ZrCoNiSi2 [I-4m2, No. 119] by DFT (PBE) => density of states within about 0.4 eV of the Fermi level 0.651 states/eV per atom, spin polarisation near the Fermi level 2.59 %, largest spin moment on one atom 0.388 μB
In6AlAs4Sb3 [Imm2, No. 44], Si at the As position (site 2 of 4), 25% Si doping by DFT (PBE) => calculated gap between filled and empty levels 0.000 eV
LiNbS3 [R-3, No. 148], (11-20) slab, film thickness 12.3 Å by DFT (PBEsol) => surface energy 0.37 J/m²
CaHfO2F2 [R3m, No. 160], neutral Ca vacancy, 24 atoms/cell by DFT-LDA => mean outward shift of the defect site's first shell of neighbours 0.066 Å, largest shift of a host atom 0.369 Å
HfSe2, freestanding sheet by HSEsol => ionization potential 6.01 eV
powellite (CaMoO4), (001) slab, film thickness 8.7 Å by DFT (PBEsol) => ionization potential 7.54 eV
LiC6 [P6/mmm, No. 191], (10-10) slab, film thickness 3.7 Å by PBE+D3 (remark: doubtful: it includes the strain energy of another functional's geometry) => surface energy 3.81 J/m²
MnSeO3 [Pnma, No. 62], (100) slab, film thickness 12.0 Å by r2SCAN meta-GGA (remark: not the ground state) => ionization potential 5.81 eV
wurtzite SnC by HSE06@PBE => calculated band gap 1.78 eV
Ge2Si5 [R3m, No. 160], B at the Si position (site 4 of 10), sublattice concentration 1/30 by optB88-vdW (remark: doubtful: it includes the strain energy of another functional's geometry) => substitution energy 0.71 eV
γ-WO3, neutral O vacancy (site 3 of 6), 32 atoms/cell by DFT (PBEsol) => mean outward shift of the defect site's first shell of neighbours 0.034 Å, largest shift of a host atom 0.336 Å
In2GaAl2As5 [R3m], (11-20) surface, 4.1 Å film by DFT (PBEsol) => surface energy 0.53 J/m²